{"formula": "MoSeTe", "sg": "P63mc", "xc": "DFT-r2SCAN", "mean electron mass [electron masses]": 0.55}
{"formula": "Ag2HfS2Se", "sg": "C2/m", "case": "under uniaxial strain of +2% in the [010] direction, other dimensions fixed", "xc": "DFT-r2SCAN", "remark": "doubtful", "mean electron mass [electron masses]": 0.53}
{"formula": "Cd7MgSeTe7", "sg": "R3m", "xc": "DFT-PBEsol", "mean electron mass [electron masses]": 0.07}
{"formula": "ZrPt2Se6", "sg": "C2/m", "xc": "rev-vdW-DF2", "remark": "doubtful: the gap is so narrow that the bands may be inverted", "mean electron mass [electron masses]": 0.47}
{"formula": "Cs4Pb2Cl4IBr3", "sg": "Amm2", "xc": "DFT-r2SCAN", "mean electron mass [electron masses]": 0.34}
{"formula": "C9H9ClN2O2", "sg": "P-1", "case": "under biaxial strain of +0.8% in the (001) plane", "xc": "HSE06+D3(BJ)", "remark": "doubtful", "mean electron mass [electron masses]": 2.86}
{"formula": "C4H4FN3O", "sg": "P2_1/c", "case": "at 2 GPa", "xc": "SCAN", "mean electron mass [electron masses]": 2.94}
{"formula": "FeSi2", "sg": "Cmce", "case": "under biaxial strain of -1% in the (010) plane", "xc": "DFT-HSE06", "remark": "doubtful: two programs disagree under PBEsol", "mean electron mass [electron masses]": 2.62}
{"formula": "SrPbSCl2", "sg": "P2/m", "xc": "rev-vdW-DF2", "mean electron mass [electron masses]": 0.56}
{"formula": "Ge6SnSe8", "sg": "R-3", "case": "under +1.2% shear between [1-100] and [0001]", "xc": "rev-vdW-DF2", "remark": "doubtful: the gap is so narrow that the bands may be inverted", "mean electron mass [electron masses]": 0.79}
{"formula": "PbN3Cl", "sg": "P2_1/m", "xc": "DFT-PBEsol", "remark": "doubtful", "mean electron mass [electron masses]": 0.99}
{"formula": "CdGe2Br6", "sg": "C2/m", "case": "constrained to the PbGe2Br6 lattice", "xc": "rev-vdW-DF2", "mean electron mass [electron masses]": 0.53}
{"formula": "Mg2GeS4", "sg": "P-3m1", "xc": "GLLB-SC", "mean electron mass [electron masses]": 0.35}
{"formula": "KAgHgS2", "sg": "C2/m", "case": "under biaxial strain of -1.5% in the (010) plane", "xc": "DFT-r2SCAN", "mean electron mass [electron masses]": 0.21}
{"formula": "Cu2Sc2SiGeSe8", "sg": "C2", "xc": "DFT-PBEsol", "mean electron mass [electron masses]": 1.06}
{"formula": "BeGePSb", "sg": "Cc", "xc": "HISS", "mean electron mass [electron masses]": 0.30}
{"formula": "C34H54Te2", "sg": "P-1", "xc": "HISS", "mean electron mass [electron masses]": 3.87}
{"formula": "anatase-type SnO2", "sg": "I4_1/amd", "xc": "DFT-PBEsol", "mean electron mass [electron masses]": 0.21, "experimental value": "SnO2 (P42/mnm): electron mass 0.3 m_e (density-of-states)"}
{"formula": "Cs6O2ClBr", "sg": "Cmmm", "xc": "DFT-PBEsol", "mean electron mass [electron masses]": 0.35}
{"formula": "Cd3Zn2SSe4", "sg": "R3m", "xc": "DFT-r2SCAN", "mean electron mass [electron masses]": 0.11}
{"formula": "Sr4PBiS", "sg": "I4mm", "case": "at 2 GPa", "xc": "GLLB-SC", "mean electron mass [electron masses]": 0.17}
{"formula": "XeC2O4F2", "sg": "C2/m", "case": "at 6 GPa", "xc": "rVV10", "mean electron mass [electron masses]": 1.70}
{"formula": "MgLa2ZrO6", "sg": "R-3", "case": "+0.5% biaxial strain in the (0001) plane", "xc": "GAM", "remark": "doubtful", "mean electron mass [electron masses]": 8.36}
{"formula": "AlB4N5", "sg": "I-4m2", "case": "under biaxial strain of -1% in the (100) plane", "xc": "DFT-r2SCAN", "mean electron mass [electron masses]": 0.49}
{"formula": "InGaAl4Se6", "sg": "Cm", "xc": "r²SCAN+D3(BJ)", "remark": "doubtful", "mean electron mass [electron masses]": 0.33}
{"formula": "Ir4Bi4TeS3", "sg": "R3", "xc": "DFT-r2SCAN", "mean electron mass [electron masses]": 0.44}
{"formula": "C8H6CrS4", "sg": "P-1", "xc": "r²SCAN+rVV10", "mean electron mass [electron masses]": 1.76}
{"formula": "NaLiZrF6", "sg": "P312", "xc": "OFR2", "remark": "doubtful", "mean electron mass [electron masses]": 5.87}
{"formula": "Cs2AuP", "sg": "Cmcm", "xc": "DFT-PBEsol", "mean electron mass [electron masses]": 0.37}
{"formula": "TlCaSbCl6", "sg": "P312", "case": "on the lattice of CsCaSbCl6", "xc": "DFT-HSE06", "mean electron mass [electron masses]": 1.25}
{"formula": "AuGaCl4", "sg": "I-4", "xc": "DFT-r2SCAN", "mean electron mass [electron masses]": 0.47}
{"formula": "Hf4ZrSSe9", "sg": "P3m1", "xc": "r²SCAN+D3(BJ)-ATM", "mean electron mass [electron masses]": 0.68}